## triclinic CsSi4Se10H3 (space group P-1, no. 2)
r2SCAN+rVV10 results
formation energy: -0.49 eV per atom